At the HSE level, alpha-quartz germanium oxide (-3% [0001] uniaxial strain, lateral dimensions fixed) shows a calculated smallest valence-to-conduction band gap at the same k-point of 5.669 eV. In the lab, unstrained GeO2 (hexagonal, quartz type, P3121) shows a band gap of 6.6 eV. According to HSE, rhombohedral calcium titanium chloride (CaTiCl<sub>6</sub>) (R-3) has a strong-absorption edge at α = 10 × 10⁴ cm⁻¹ of 3.462 eV, a R(589 nm) of 13.44 %, a refractive index at 589 nm of 2.158, an optical constant k at λ = 589 nm of 0.000, a refractive index at 193 nm of 1.585 and an optical constant k at λ = 193 nm of 0.617. At the r²SCAN level, Mg2Cd3Se3Te2 (R3m) shows an atomic volume of 30 A^3/atom. At the r²SCAN level, trigonal Ga<sub>5</sub>AlN<sub>3</sub>As<sub>3</sub> (P3m1) (+2.4% biaxial strain parallel to (0001), zero out-of-plane strain) shows an electronic density of states near the Fermi level (within about 0.4 eV) of 0.092 states/eV per atom, a ΔE vs. the undeformed cell of 13.63 meV atom⁻¹ and a mean biaxial stress (tension positive) of 5.252 GPa. At the r²SCAN level, monoclinic Mg<sub>2</sub>MnIBr<sub>5</sub> (Cm) (alternating spin-up and spin-down (001) planes) shows a highest spin magnetic moment among all atomic sites of 4.594 μ_B. According to LDA, InGa7Se7S (P3m1) (at 6 GPa) has a calculated smallest valence-to-conduction band gap at the same k-point of 0.896 eV. At the HSE level, trigonal Ag-Au-Ni-Sn compound AgAuNiSn (P3m1) (under 2.5 GPa pressure) shows a calculated energy band gap of 0.0 eV. At the GGA-PBEsol level, tetragonal Co-Pt compound Co<sub>8</sub>Pt (I4/mmm) (+0.5% uniaxial strain parallel to [110]) shows an electronic density of states near the Fermi level (within about 0.2 eV) of 1.082 states/eV per atom, a spin polarization around the Fermi energy of -66.31 %, a highest spin magnetic moment among all atomic sites of 1.661 μ_B, a ΔE vs. the undeformed cell of 0.157 meV atom⁻¹ and a σ (uniaxial, tension positive) of 0.951 GPa. According to PET-OMat-S (machine-learned potential), tetragonal gadolinium platinum germanide (GdPt<sub>3</sub>Ge) (P4mm) (fixed ScPt<sub>3</sub>Ge cell) has a bulk modulus of 83 GPa. At the PET-OMAD-S (machine-learned potential) level, monoclinic Sr-Ir compound Sr<sub>2</sub>Ir (C2/m) shows a lowest zone-center optical phonon frequency (negative if imaginary) of 54.81 cm^-1. At the r²SCAN-L level, hexagonal Ta-Ir-Al compound Ta<sub>2</sub>IrAl<sub>3</sub> (P6<sub>3</sub>/mmc) (under 8 GPa pressure) shows an electronic density of states near the Fermi level (within about 0.4 eV) of 0.505 states/eV per atom. According to r²SCAN, tetragonal Mg<sub>4</sub>ZrTaFe<sub>2</sub>Rh<sub>8</sub> (I4/mmm) has a highest spin magnetic moment among all atomic sites of 3.464 μ_B. At the r²SCAN level, La8P4Se2S (C2/m) (-2.4% uniaxial strain along [010], other dimensions held) shows an average nearest-neighbor distance ⟨d<sub>NN</sub>⟩ of 2.937 Å, a minimum first-shell coordination distance d<sub>min</sub> of La of 2.927 Å and a maximum first-shell bond length around lanthanum of 3.040 Å. At the GGA-PBEsol level, tetragonal cadmium copper oxide (CdCuO<sub>2</sub>) (I-42d) shows a heat of formation of -0.7 eV atom⁻¹. At the GGA-PBEsol level, monoclinic strontium antimonide (SrSb<sub>4</sub>) (P2<sub>1</sub>/c) shows an atomic volume of 38 A^3/atom. At the r²SCAN level, hexagonal indium gallium sulfide (InGaS<sub>3</sub>) (P6<sub>1</sub>) shows a reciprocal of the direction-averaged inverse hole effective mass of 1.991 m_0. At the r²SCAN+rVV10 level, Ba2CdZnO2S2 (P3m1) shows an isotropic shear modulus μ (Hill approximation) of 24.06 GPa, a VRH-averaged elastic modulus E of 63.89 GPa, a single-crystal elastic constant C11 of 96.35 GPa, a single-crystal elastic constant C12 of 54.06 GPa and a single-crystal elastic constant C13 of 44.87 GPa. At the HSE level, monoclinic copper mercury indium sulfide (CuHg<sub>2</sub>InS<sub>4</sub>) (Cm) shows a calculated smallest valence-to-conduction band gap at the same k-point of 0.683 eV. According to GGA-PBEsol, monoclinic MgK<sub>2</sub>SiTeSe<sub>3</sub> (Cm) has a median optical excitation energy of 5.348 eV. At the MACE-MPA-0 (machine-learned potential) level, BeCdHgSe3 (P3m1) shows a single-crystal elastic constant C44 of 13.76 GPa, a Hill-averaged Poisson ratio of 0.363, an isotropic aggregate V<sub>P</sub> of 3.430 km s⁻¹, a transverse wave speed c<sub>T</sub> in a polycrystalline solid of 1.591 km s⁻¹ and a Θ<sub>D</sub> (elastic) of 180.5 K. According to PBEsol+SOC, tetragonal Co-Pt-Ni compound Co<sub>2</sub>PtNi (P4/mmm) ((001) plane strained biaxially by -1.6%) has a calculated energy band gap of 0.0 eV. According to HSE, SrLa2SnO6 (R3) has a calculated smallest valence-to-conduction band gap at the same k-point of 5.457 eV. According to r²SCAN, Sr2VGeO6 (Fm-3m) (+0.75% shear strain between [001] and [110]) (remark: doubtful) has a shear stress of 0.094 GPa. At the HSE level, trigonal titanium ruthenium carbide (Ti<sub>3</sub>Ru<sub>3</sub>C<sub>4</sub>) (P3m1) shows a calculated energy band gap of 0.5 eV. According to r²SCAN, monoclinic lead cadmium zinc selenide (PbCd<sub>2</sub>ZnSe<sub>4</sub>) (Cm) has an atomic volume of 29 A^3/atom. At the HSE level, orthorhombic yttrium nickel germanide (YNiGe<sub>2</sub>) (Cmcm) shows a calculated energy band gap of 0.0 eV. According to r²SCAN+rVV10, orthorhombic Ta-Ag-Au-Zn compound Ta<sub>3</sub>AgAu<sub>2</sub>Zn<sub>6</sub> (Cmmm) has an electronic density of states near the Fermi level (within about 0.4 eV) of 0.346 states/eV per atom. At the EAM (force field) level, CoNi4Pd3 (Cmmm) (remark: without LO-TO splitting) shows a highest phonon wavenumber at q = 0 (without LO–TO splitting) of 266 cm^-1. According to LDA, fcc argon (Fm-3m) (remark: doubtful) has a reciprocal of the direction-averaged inverse hole effective mass of 3.368 m_0. At the r²SCAN level, rhombohedral Hf<sub>2</sub>Ge<sub>2</sub>TiO<sub>10</sub> (R3m) shows a reciprocal of the direction-averaged inverse hole effective mass of 0.914 m_0. At the r²SCAN level, tetragonal ordered Na<sub>0.5</sub>Li<sub>0.5</sub>BaNb<sub>2</sub>O<sub>6</sub> (I4/mmm) (under 3 GPa pressure) shows an electronic density of states near the Fermi level (within about 0.4 eV) of 0.177 states/eV per atom. At the LAK level, tetragonal Be-Co-Ir-Al compound Be<sub>8</sub>CoIrAl<sub>2</sub> (P-4m2) (-0.5% uniaxial strain parallel to [100]) shows a calculated energy band gap of 0.5 eV.